DFT results

We ran DD-PBE0 on HSE06 geometries on the N–O complex (N_{P}–O_{P}) in indium monophosphide (InP) (charge 0, spin 1/2, about Cs symmetry, nucleus: In with 1 N at 2.23 Å and 3 P at 2.58 to 2.59 Å, 3.72 Å from the atom with the most spin) (remark: the isotropic part lacks core polarization) and found that its ¹¹⁵In isotropic hyperfine constant is 188 MHz and its axial component of the ¹¹⁵In hyperfine tensor, (A∥ − a_iso)/2 is 8.03 MHz.

When an ordered monolayer of the carboxylic acid C5H10O2 (R-COOH → RCOO* + H*, R = butyl, H* on a surface anion) on bare (001) surface of the monoclinic polymorph of ZrO₂ (packing density 3.73 molecules/nm², 1 per supercell) is calculated with r²SCAN+rVV10 on rev-vdW-DF2 geometries (remark: this kind of calculation missed its lab check; such changes were mostly too negative; the surface may rebuild to a lower form; includes a rearrangement of the surface), the coating-induced work function change Δφ from the vacuum level shift under flat-band conditions is -1.55 eV.

When vacancy-mediated Cd diffusion in titanium(III) nitride (TiN) [Fm3̄m] (replacing nitrogen, with a nitrogen-site vacancy as its partner) is calculated with PBEsol on r²SCAN geometries (remark: the same calculation in r2SCAN missed its lab check), the extrinsic diffusion activation energy (fixed vacancy concentration) is 3.20 eV.

When Mg substituting for Si in 3C-carborundum (3C polytype, charge +1, spin 3/2, about Td symmetry, nucleus: C with 4 Si at 1.88 to 1.89 Å, 2.92 Å from the atom with the most spin, mean of 12 alike) is calculated with DD-PBE0 on HSE06 geometries, the ¹³C isotropic hyperfine parameter a_iso is 2.92 MHz, the ¹³C anisotropic hyperfine parameter b (A∥ = a + 2b) is 2.01 MHz and the N↑ − N↓ in the atom's Voronoi cell is 0.053 electrons.

We ran r²SCAN ΔSCF on r²SCAN+rVV10 geometries on a Cl atom (bonded to Hf; accepting an H bond from O) of intact adsorbed HfCp2Cl2 on hydroxylated monoclinic HfO2(-111), with 2.3 terminal OH and 2.3 bridging OH per nm² (coverage 0.76 per nm²) (remark: not checked against measurements) and found that its core-level Cl 2p3/2 binding-energy shift (relative to Cl bonded to Hf in gaseous HfCp2Cl2) is -0.92 eV, its initial-state part of the Cl 2p3/2 shift (relative to Cl bonded to Hf in gaseous HfCp2Cl2) is -0.01 eV and its final-state (screening) part of the Cl 2p3/2 shift (relative to Cl bonded to Hf in gaseous HfCp2Cl2) is -0.91 eV.

When Sc on La's site in hexagonal La2O3 [P-3m1] (charge 0, atom: O with 1 Sc at 2.02 Å and 3 La at 2.38 Å, 2.0 Å from the defect) is calculated with HSE06 ΔSCF on r²SCAN geometries (remark: such values missed their lab check), the O 1s XPS chemical shift vs. the equivalent site in the defect-free crystal is 0.45 eV and the O 1s XPS chemical shift vs. the mean of all oxygen sites in the defect-free crystal is 0.58 eV.

When CH₃OH* decomposition to CH₂OH* + H* over Mo(110) in the presence of coadsorbed ethylcyclopentadienyl (EtCp) at 2.3 nm⁻² (A = 1.75 nm²) is calculated with harmonic transition-state theory on r²SCAN+rVV10//rev-vdW-DF2 (remark: the same calculation in rev-vdW-DF2 missed its lab check on clean surfaces' barriers), the log10 of the forward rate coefficient in s⁻¹ at 200 °C is 5.0, the log10 of the forward rate coefficient in s⁻¹ at 300 °C is 6.1, the log10 of the forward rate coefficient in s⁻¹ at 400 °C is 6.9 and the 300 °C reverse rate constant per site at unit coverages, log10(k/s⁻¹) is -1.2.

When the band of the bend of OH bonded to Ga and Hf (the lower in wavenumber of 2 such; one mode per cell) at the reacting site after the step O-H* + HfCl4 → O-HfCl3* + HCl on a-InGaZnO₄ terminated by OH at an areal density of 6.9 nm⁻² (simulation cell of 1.2 nm²) is calculated with rev-vdW-DF2 (remark: such values missed their lab check in r2SCAN+rVV10; one small patch, and a learned potential made the glass; the product may have lower forms), the harmonic normal-mode frequency is 538 cm⁻¹.

We ran rev-vdW-DF2 on an ordered monolayer of the alcohol C8H18O (R-OH → RO* + H*, R = octyl, H* on a surface anion) on unfunctionalized GaN(101̄0) (packing density 2.43 molecules/nm², 2 per supercell) (remark: this kind of calculation missed its lab check; such changes were mostly too negative) and found that its coating-induced work function change Δφ from the vacuum level shift under flat-band conditions is -0.29 eV.

When oxygen vacancy near the Al₂O₃/Ge(001) interface (at 0.6 Å from interface 2 into a-Al₂O₃ (bottom Ge(001) face / a-Al₂O₃), site bonded to 1 Al plus 2 Ge) is calculated with TASK (remark: one site in one model; one charge is only metastable; the same calculation in HSE06 missed its lab check), the thermodynamic transition level ε(0/-1) relative to the Ge valence band maximum is 1.56 eV.

We ran LAK on r²SCAN geometries on an O atom (bonded to 1 In and 2 Zn; 1.99 Å from the defect) at interstitial H (charge -1; as a hydroxyl; nearest metals Zn at 2.4 Å, Zn at 2.9 Å, In at 2.9 Å, Zn at 2.9 Å and In at 3.0 Å) in amorphous In-Zn oxide (In:Zn = 1:3) (remark: such values missed their lab check; a learned potential made the glass; it may ionize in a larger cell; metals trap two of the electrons, and in HSE06 such forms are almost never as stable as charge +1; includes a lasting rearrangement of the glass) and found that its nuclear quadrupole coupling constant C_Q of ¹⁷O is 3.67 MHz.

We ran hybrid DFT (HSE06) on Mo substituting for Ti in tetragonal strontium titanium trioxide [I4/mcm] (charge -1, spin 3/2, about C4h symmetry, nucleus: Ti with 6 O at 1.88 to 1.99 Å, 3.9 Å from the atom with the most spin, mean of 6 alike) (remark: hardly checked against measurements for such a metal; much of the isotropic part may be the PAW potential's error; some of the distortion may be the host's own; the orbital term is left out, and may be large) and found that its ⁴⁷Ti isotropic hyperfine coupling constant is 1.73 MHz.

When the etch step CH3Cl(g) → CH3 (on 1 O) + Cl (on 1 W) (CH3Cl breaking its C-Cl bond) on uncovered monoclinic WO₃ (001) (cell area 1.08 nm²) is calculated with transition-state theory on RPBE//r²SCAN+rVV10 (remark: not checked against measurements), the log10 of the reaction rate per free site (s⁻¹) from the gas at 1 Torr and 25 °C is -35.5.

We ran rev-vdW-DF2 on the reaction CH₃CH₂I* → CH₂CH₂I* + H* on Ru(0001) precovered with 2.9 TMM per nm² (1.02 nm² cell, tmm: trimethylenemethane) (remark: this method missed its lab check on clean surfaces' barriers; an adsorbed state may be short-lived; further bonds break past the saddle) and found that its reverse activation barrier from the separately adsorbed products is 0.29 eV.

When N on O's site next to N on O's site in cubic Y2O3 [Ia-3] (charge +3, spin 1/2, about C1 symmetry) is calculated with PBEsol on HSE06 geometries, the spin population summed over all N atoms is 0.81 electrons, the spin population summed over all O atoms is 0.08 electrons and the spin population summed over all Y atoms is 0.11 electrons.

We ran DFT (r2SCAN) on a (110) slab of ruthenia (RuO₂) [P4₂/mnm] (rutile structure, 15.8 Å thick slab, O-terminated on both sides, relaxed in a (1×1) surface cell, cleaved between atomic planes 0.70 Å apart, Ru atom 1.27 Å below the topmost atom) and found that its out-of-plane displacement Δz from the bulk site (positive outward) is -0.10 Å, its in-plane displacement from the bulk position is 0.00 Å, its Bader charge is 1.68 e and its closest Ru-O contact is 1.859 Å.

When Ni randomly substituted for Ru in ruthenium monoaluminide (RuAl) [Pm3̄m] (c = 11.8/100 per lattice site, or 24% relative to Ru sites only, static ions, directional average) is calculated with LDA + Kubo-Greenwood on PBEsol geometries, the electrical resistivity in the T → 0 limit is 28.8 μΩ-cm and the residual resistivity per unit defect concentration is 2.4 μΩ cm per % of sites.

We ran DFT (r2SCAN) on nickel substituted for aluminum at the coincidence-site-lattice (CSL) interface of Al₃Sc(111) and Ti(0001) (1 solute per 0.87 nm², 1:4 surface unit cell match, twist angle 0°, Ti strain -1.6% and -1.6%) (remark: not checked against measurements; an idealized interface, with no sites tried inside the Ti) and found that its energy of the solute at its most stable segregation site minus that on a substitutional site in bulk Al₃Sc is 0.30 eV.

We ran B2GP-PLYP-D3(BJ)//ωB97X-D3(BJ) on gaseous PdCpH (name: (cyclopentadienyl)hydridopalladium) and found that its ΔE(singlet → triplet) excluding zero-point energy is 0.56 eV.

We ran r²SCAN ΔSCF on r²SCAN+rVV10 geometries on a C atom (in CH3; bonded to 3 H, and to 3 Cu of the surface) of the adsorbed product of the step AlMe2(OiPr) → AlMe(OiPr)* + Me* on clean Cu(111) surface (coverage 1.14 × 10¹⁴ cm⁻²) (remark: its lab check passed, but had no case like this; the product may have lower forms) and found that its binding energy of the C 1s photoemission line (zero at the Fermi level, calibrated using one measured line) is 283.67 eV.

We ran HSE06 (partly with r²SCAN force constants) + T-matrix and Boltzmann transport on Ba substituting for Ga in monoclinic gallium sesquioxide (1 × 10²⁰ defects per cm³ on tetrahedral gallium sites, each of charge -1, excluding scattering by free electrons and holes, mean over crystal directions) (remark: the same calculation in r2SCAN missed its lab check on dopants that give free carriers; the defect's scattering is probably a little low) and found that its phonon thermal conductivity k_ph at 300 K for a Casimir length of 20 nm is 4.28 W/(m K), its phonon thermal conductivity k_ph at 300 K for a Casimir length of 100 nm is 5.84 W/(m K) and its phonon thermal conductivity k_ph at 300 K for a Casimir length of 1000 nm is 7.90 W/(m K).

When Ge on Al's site next to S on N's site in wurtzite AlN [P63mc] (charge +1, spin 1/2, about Cs symmetry, nucleus: Al with 4 N at 1.89 to 1.90 Å, 3.33 Å from the atom with the most spin) is calculated with hybrid DFT (HSE06) (remark: this charge is never the stable one; the isotropic part lacks core polarization), the principal ²⁷Al hyperfine coupling of smallest magnitude is 30.8 MHz, the intermediate-magnitude principal component of A(²⁷Al) is 31.0 MHz and the largest-magnitude principal value of the ²⁷Al hyperfine tensor is 38.4 MHz.

We ran HSE06 ΔSCF on r²SCAN+rVV10 geometries on an F atom (bonded to C; one of 6 alike) of intact adsorbed hexafluoroacetylacetone (enol) on bare Ge(100) in the p(2×2) buckled-dimer reconstruction (coverage 0.78 × 10¹⁴ cm⁻²) (remark: its lab check passed, but had no case like this) and found that its E_B(F 1s) (adsorbate-free surface E_vac = 0, calibrated to one experimental line) is 692.24 eV.

We ran DFT (r2SCAN) on an O vacancy with added 2 F near the interface of SiO2 on Si(001) (model 2) (distance from interface 1 into the Si: 0.8 Å) (remark: one site in one model; not checked against measurements) and found that its total energy gain from adding 2 free F atoms, charge state 0 throughout is 9.24 eV, its binding energy w.r.t. 2 gas-phase F atoms (positive when bound), Fermi level at the valence band edge of Si is 9.24 eV, its dissociation energy into 2 free F atoms, Fermi level at midgap of Si is 9.24 eV and its E_bind (positive = bound) referenced to 2 F atoms in vacuum, E_F = E_C of Si is 9.24 eV.

We ran ωB97M-V//ωB97X-D3(BJ) on gaseous MnCp(CO)2(NH3) (name: amminedicarbonyl(cyclopentadienyl)manganese) (remark: not checked against measurements) and found that its VIE is 6.42 eV and its VDE of the anionic complex of weakly interacting fragments is 1.79 eV.

We ran LAK with a full core hole on r²SCAN geometries on an O atom (neighbours Ga at 1.83 Å (which has 4 O), Zn at 2.12 Å (5 O), In at 2.19 Å (5 O), Zn at 2.21 Å (5 O)) in amorphous indium gallium zinc oxide with an atomic ratio of In:Ga:Zn = 3:2:1 (quenched sample no. 8, free of defects, convolved with a 1 eV broadening function, energies calibrated on the observed peak of ZnO) (remark: such values missed their lab check; a learned potential made the glass) and found that its rising-edge energy at 0.25 Mb in the O K-edge absorption spectrum is 532.12 eV, its centre of gravity of the oxygen K-edge X-ray absorption spectrum over 528–548 eV is 538.46 eV, its location of the 1st of 2 maxima in the O K-edge absorption cross-section is 534.0 eV and its O K-edge absorption peak energy (2nd of 2 peaks) is 542.8 eV.

When the reaction 1/2 H2(g) → H(surface) on initially bare wurtzite ZnO(10-10), after adsorbing 8.9 H per nm² (1.34 nm² cell) is calculated with HSE06//r²SCAN+rVV10 (remark: not checked against measurements), the coverage-averaged reaction energy, 6.0 nm⁻² → this coverage is -0.26 eV.

We ran r²SCAN + transition-state theory with a kT/h prefactor on a Si dangling bond (backed by three Si) near the interface of HfO2 on Si(001) (0.6 Å into the Si from interface 1, the upper (001) face of Si against HfO2, total charge 0, reaction: Si-F + H2O → Si-OH + HF) (remark: one path at one site in one model; the bonds that change differ from those named; an end point may not be fully relaxed; not checked against measurements) and found that its base-10 logarithm of the zero-point-corrected forward rate in s⁻¹ at 125 °C is 1.4 and its base-10 logarithm of the zero-point-corrected forward rate in s⁻¹ at 400 °C is 6.3.

When a Zn atom (bonded to 4 O; to 3 O without the defect; 3.58 Å from the defect) at an O vacancy holding one H (charge -1; as H on metal; the missing O was bonded to 2 Ga and 1 Zn; nearest metals Ga at 1.2 Å, Ga at 1.7 Å, Zn at 2.7 Å, Ga at 3.5 Å and Zn at 3.6 Å) in amorphous gallium zinc oxide with an atomic Ga:Zn ratio of 1:1 is calculated with DFT (r2SCAN) (remark: not checked against measurements; a learned potential made the glass; metals trap two of the electrons; without the cell's charged background, about 0.2 eV higher per unit of positive charge; with the core hole its sign may differ), the initial-state contribution to the Zn 1s binding energy shift from the average over Zn atoms in the defect-free film is 0.19 eV and the ΔE_B(Zn 1s, initial state) with respect to the same site in the defect-free cell is -0.51 eV.

We ran HSE06 on r²SCAN geometries on a Ga atom (bonded to 4 O; 2.59 Å from the defect) at interstitial H (charge -1; as a hydroxyl; nearest metals Zn at 2.4 Å, In at 2.6 Å, Ga at 2.6 Å, Ga at 2.6 Å and Zn at 2.7 Å) in amorphous indium gallium zinc oxide with an atomic ratio of In:Ga:Zn = 1:3:6 (remark: such values missed their lab check; a learned potential made the glass; metals trap two of the electrons, and in HSE06 such forms are almost never as stable as charge +1) and found that its gallium-71 quadrupolar coupling C_Q is -7.7 MHz.

When the transition state of the gas-phase protolysis SiH(N(CH3)2)3 + CH3OH → Si(N(CH3)2)3(OCH3) + H2 (singlet-state reaction) is calculated with ωB97X-D3(BJ), the unsigned imaginary frequency ν_i is 900 cm⁻¹, the internuclear distance R(Si–H) of the additional bond between the two reactant fragments is 1.95 Å, the Si-H MBO (additional reactant–reactant bond) is 0.16 and the Hirshfeld charge of the first reactant fragment is -0.11 e.

When Pt in an interstitial position in alpha-aluminum(III) oxide [R3̄c] (μ_tot(q = +2) = 0 μB, μ_tot(q = +1) = 1 μB) is calculated with DD-r²SCAN, the ε(+2/+1) − E_v is 4.77 eV and the E_c − ε(+2/+1) is 5.38 eV.